DFT results

Within SevenNet-l3i5 (machine-learned potential), Br substituting for Te (next to 3 Au and 1 In) in AuInTe2 (space group R3m) (1 in 14) is found to have a substitution energy of -0.1 eV.

Fe replacing Ru (Fe_{Ru}) in rhombohedral IrRu (space group R-3m) (substitution level 1/16) was studied in PBEsol, where its substitution energy equals 0.1 eV.

Within SevenNet-0 (machine-learned potential), Cu substituting for Cd in CdSnO3 (space group Pnma) (1 in 8) is found to have a substitution energy of 1.9 eV.

N replacing O (N_{O}) (4-fold site) in tetragonal Na2Zn2O3 (space group P43212) (substitution level 1/12) was studied in PBEsol, where its substitution energy equals 4.6 eV.

Within LDA, N replacing O (N_{O}) (next to 1 Ir and 2 Pt) in orthorhombic IrPtO4 (space group Cmmm) (substitution level 1/16) (remark: doubtful: it includes the strain energy of another functional's geometry) is found to have a substitution energy of 1.5 eV.

Within LDA, Co substituting for Si (next to 1 C) in Si4CGe3 (space group R3m) (1 in 16) is found to have a substitution energy of 1.1 eV.

Within PBEsol, Ge replacing Si (Ge_{Si}) in hexagonal ZrBeSi (space group P63/mmc) (substitution level 1/8) is found to have a substitution energy of 0.2 eV.

Within PET-OMAD-S (machine-learned potential), Sb replacing vanadium (Sb_{V}) (next to 6 N) in trigonal RuVCN (space group P3m1) (substitution level 1/8) is found to have a substitution energy of 7.2 eV.

Within PET-OMat-S (machine-learned potential), Fe substituting for Pd in PdNiZn2 (space group Pmmm) (1 in 8) is found to have a substitution energy of 1.7 eV.

Within PBEsol, B replacing C (B_{C}) (site 2 of 2) in 4H-SiC (substitution level 1/16) is found to have a substitution energy of 2.1 eV.

Within vdW-DF2, Bi replacing Te (Bi_{Te}) (next to 2 Pb and 4 Sn) in tetragonal PbSnTe2 (space group P4/mmm) (substitution level 1/16) (remark: doubtful: it includes the strain energy of another functional's geometry) is found to have a substitution energy of 1.5 eV.

Sc replacing Ti (Sc_{Ti}) in orthorhombic Ti2CoNiSi8 (space group Cmmm) (substitution level 1/4) was studied in r2SCAN (remark: doubtful: it includes the strain energy of another functional's geometry), where its substitution energy equals 0.2 eV.

Within PET-OMAD-S (machine-learned potential), a Li substitutional (Li_{Mg}) in fcc Mg (substitution level 1/27) is found to have a substitution energy of -0.1 eV.

C replacing B (C_{B}) (site 1 of 2) in hexagonal YSc3B8 (space group P6/mmm) (substitution level 1/16) was studied in LDA (remark: doubtful: it includes the strain energy of another functional's geometry), where its substitution energy equals 0.4 eV.

Within TPSS, Al replacing Ga (Al_{Ga}) (site 6 of 6) in monoclinic Ga6AsSb5 (space group Cm) (substitution level 1/18) (remark: doubtful: it includes the strain energy of another functional's geometry) is found to have a substitution energy of 0.0 eV.

Within PBEsol, Cd replacing In (Cd_{In}) (next to 3 As and 1 P) in trigonal InGaPAs (space group P3m1) (substitution level 1/8) is found to have a substitution energy of 0.6 eV.

Within PET-OMat-S (machine-learned potential), In replacing Nb (In_{Nb}) (site 1 of 2) in monoclinic NbTe2 (space group C2/m) (substitution level 1/9) (remark: doubtful: it includes the strain energy of another functional's geometry) is found to have a substitution energy of 2.3 eV.

Within r2SCAN, Cd replacing Sc (Cd_{Sc}) (site 1 of 2) in rhombohedral GaSc3O6 (space group R-3) (substitution level 1/12) is found to have a substitution energy of 8.6 eV.

Si replacing Sb (Si_{Sb}) in tetragonal Al2PSb (space group P-4m2) (substitution level 1/8) was studied in LDA (remark: doubtful: it includes the strain energy of another functional's geometry), where its substitution energy equals 1.1 eV.

Cl replacing Se (Cl_{Se}) in hexagonal KMo3Se3 (space group P63/m) (substitution level 1/12) was studied in r²SCAN+D3(BJ)-ATM (remark: doubtful), where its substitution energy equals 0.5 eV.

Zn replacing Pt (Zn_{Pt}) in orthorhombic ZrPtSi2 (space group Pmn21) (substitution level 1/8) was studied in r2SCAN (remark: doubtful: it includes the strain energy of another functional's geometry), where its substitution energy equals 2.2 eV.

Cl substituting for N in HfWN2 (space group P-6m2) (1 in 18) was studied in r2SCAN, where its substitution energy equals 5.6 eV.

Within r2SCAN, Hf replacing Zr (Hf_{Zr}) (6-fold site) in cubic Zr4Ru2N (space group Fd-3m) (substitution level 1/16) is found to have a substitution energy of -0.3 eV.

F replacing O (F_{O}) in rutile IrO2 (substitution level 1/16) was studied in revPBE, where its substitution energy equals 0.2 eV.